DFT results

* Ag₃Ga₂Al₂ in C2/m: r²SCAN real dielectric function ε1(633 nm) -6.4, imaginary part of the dielectric function at 633 nm 29
* ScMnSi in P4/nmm: r²SCAN real dielectric function ε1(633 nm) 3.1, imaginary part of the dielectric function at 633 nm 17
* Mg₃AgGa₂ in P4/mmm: r²SCAN real dielectric function ε1(633 nm) -21, imaginary part of the dielectric function at 633 nm 8.2
* Sr₃Au₉Sn₂ in Immm: r²SCAN real dielectric function ε1(633 nm) -13, imaginary part of the dielectric function at 633 nm 17
* YSc₂Ga₂ in P4/mbm: r²SCAN real dielectric function ε1(633 nm) -3.8, imaginary part of the dielectric function at 633 nm 15
* Ti5Re24 in I-43m: r²SCAN real dielectric function ε1(633 nm) 8.6, imaginary part of the dielectric function at 633 nm 42
* Sc₃Zr₂S₈ in C2/m: r²SCAN real dielectric function ε1(633 nm) 9.8, imaginary part of the dielectric function at 633 nm 1.4
* Sc₂ZrNiAu₂Al₃ in Amm2: r²SCAN real dielectric function ε1(633 nm) -0.16, imaginary part of the dielectric function at 633 nm 20
* CsV₂TeO₈ in P-3: r²SCAN real dielectric function ε1(633 nm) 1.1, imaginary part of the dielectric function at 633 nm 0.11
* AsTeSe₃ in P2₁/m: r2SCAN+rVV10 real dielectric function ε1(633 nm) 13, imaginary part of the dielectric function at 633 nm 24
* Nb8Ga in Fmmm: r²SCAN real dielectric function ε1(633 nm) -12, imaginary part of the dielectric function at 633 nm 24
* TbNiC₂ in Amm2: r²SCAN real dielectric function ε1(633 nm) 6.5, imaginary part of the dielectric function at 633 nm 17
* SrCaLa₂Rh in P4/mmm: r²SCAN real dielectric function ε1(633 nm) -2.4, imaginary part of the dielectric function at 633 nm 15
* La₄SiTe₃ in I4/mmm: r2SCAN+rVV10 real dielectric function ε1(633 nm) 4.9, imaginary part of the dielectric function at 633 nm 7.0
* PaCuP₂ in I4/mmm: r²SCAN real dielectric function ε1(633 nm) 14, imaginary part of the dielectric function at 633 nm 22
* Rb₂In₇Bi in P-4m2: r²SCAN real dielectric function ε1(633 nm) -1.2, imaginary part of the dielectric function at 633 nm 21
* Sc₄CoRh₃ in P4/mmm: r²SCAN real dielectric function ε1(633 nm) -3.5, imaginary part of the dielectric function at 633 nm 12
* Np2AsN2 in P-3m1: r²SCAN real dielectric function ε1(633 nm) 13, imaginary part of the dielectric function at 633 nm 16
* Ag2AuZn2 in C2/m: r²SCAN real dielectric function ε1(633 nm) -17, imaginary part of the dielectric function at 633 nm 7.8
* MgAg3Zn8 in P3m1: r²SCAN real dielectric function ε1(633 nm) -10, imaginary part of the dielectric function at 633 nm 33
* CaMgPd₂In₄ in Amm2: r²SCAN real dielectric function ε1(633 nm) -6.9, imaginary part of the dielectric function at 633 nm 17
* VMnRuGe in F-43m: r²SCAN real dielectric function ε1(633 nm) 22, imaginary part of the dielectric function at 633 nm 47
* CaIr₆Al₁₂ in R-3m: r²SCAN real dielectric function ε1(633 nm) 6.3, imaginary part of the dielectric function at 633 nm 11
* Pd₃Pt₂Zn in Cmmm: r²SCAN real dielectric function ε1(633 nm) -17, imaginary part of the dielectric function at 633 nm 19